Calculated properties

| compound | theory | remark | result |
|---|---|---|---|
| P4/nmm TaMoN(001) on Im-3m Fe(100) | r²SCAN+rVV10 | - | ideal work of separation (W_sep) 2.51 J/m²; shortest interatomic distance across the interface 1.95 Å; contact potential difference (CPD) -0.838 eV |
| Pa-3 SrN2O6 (100) with a Pm-3m MgAg (100) overlayer | r²SCAN+rVV10 | this method failed a lab check: work of separation | ideal work of separation (W_sep) 2.64 J/m² |
| Ia-3 Sc2O3 (100) with a P21 HfZrO4 (001) [ferroelectric hafnia (100)] overlayer | r²SCAN+rVV10 | - | ideal work of separation (W_sep) 1.96 J/m²; shortest interatomic distance across the interface 2.07 Å; interfacial dipole energy 0.516 eV |
| Rh (001) on top of Li2SiO3 (100) | r²SCAN+rVV10 | this method failed a lab check: a work of adhesion's change between two substrates | separation work 0.810 J/m²; effective work of adhesion min(W_sep, 2γ_metal) 0.806 J/m²; wetting angle θ 138 ° |